DFT results

H-occupied O vacancy in amorphous Ga-Zn oxide with Ga:Zn = 1:1, two H–Zn bonds (1.61 Å, 1.63 Å), first O neighbour of H at 2.68 Å, defect in the +1 charge state | r2SCAN (remark: a learned potential made the glass; this method's wavenumbers just missed their lab check) | highest hydrogen mode frequency, harmonic: 1997 1/cm | Bader charge of H: -0.44 e
the gas-phase dissociation TiCl3(OAc) → TiCl3 + OAc | B2GP-PLYP-D3(BJ)//ωB97X-D3(BJ) (remark: not checked against measurements) | bond dissociation energy D_0: 4.21 eV
unpassivated, adsorbate-free Ge(001) surface, 2×1, reaction BH3(g) → BH2* + H* (dissociative adsorption) at neighbouring atoms of two dimers in one row (bare Ge and bare Ge), 2.56 nm² simulation cell | transition-state theory on r2SCAN+rVV10 (remark: this method missed its lab check on barriers) | log10 k_ads→TS (k in s⁻¹) at 300 °C: 7.2 | log10 k_ads→TS (k in s⁻¹) at 400 °C: 8.1 | log10 k_ads→TS (k in s⁻¹) at 500 °C: 8.8
Nb4N5 [I4/m, #87], r2SCAN-relaxed structure | r2SCAN+SOC + Boltzmann transport with a constant mean free path (remark: the same calculation in r2SCAN missed its lab check; so anisotropic that a polycrystal's value can lie far from the mean) | ordinary low-field Hall coefficient RH for B ∥ a at 295 K (negative for electrons): -2.41 ×10⁻¹⁰ m³/C | ordinary weak-field Hall coefficient at 295 K with the field along the c axis (negative for electron-like carriers): -11.5 ×10⁻¹⁰ m³/C | ordinary ⟨RH⟩ (295 K, B → 0, orientation average): -5.43 ×10⁻¹⁰ m³/C
Sn-for-Se substitution in a freestanding 2H-phase MoSe2 monolayer | HSE06 (remark: the defect holds the carrier little better than the perfect sheet does; such values missed their lab check) | ε(-/2-) − Ev: 2.14 eV | Ec − ε(-/2-): -0.16 eV | vacuum-aligned ε(-1/-2): -3.58 eV
N on O's site in amorphous InGaZnO4 of low density (4.75 g/cm³), at an O site originally bonded to In at 2.11 Å, In at 2.14 Å, In at 2.26 Å | HSE06 (relaxed in HSE06) (remark: a learned potential made the glass; not checked against measurements, and a related check on crystals missed; one site in one model) | Ec − ε(+/0): 1.07 eV | Ec − ε(0/-): 0.70 eV | ε(+/-) − Ev: 1.93 eV | ε(+/0) − Ev: 1.75 eV | ε(0/-) − Ev: 2.11 eV
BaTiO3 (perovskite, 8 f.u.) with Ta-for-Ti substitution (×2) and Ba vacancy (×1), minimum-energy arrangement among those tried, cell and ions relaxed to zero stress, Cm, pseudocubic directions a ≤ b ≤ c, single-domain state, fixed cell, 0 K | PBEsol (remark: the same calculation in r2SCAN+rVV10 missed its lab check; the cell is polar, so this may be a frozen ferroelectric's response) | mean static relative permittivity: 91.1 | zero-frequency relative permittivity along a: 107 | static dielectric constant along b: 107 | static εr along c: 59.3
W(110) surface, no adsorbates or surface termination groups, reaction EtSH → SEt* + H* (dissociative adsorption), 1.13 nm² simulation cell | r2SCAN+rVV10 (remark: this method missed its lab check on barriers) | activation energy with respect to the adsorbed reactant: 0.19 eV | ΔE‡ measured from the infinitely separated reactants: -1.82 eV | reverse activation barrier Ea(rev): 1.87 eV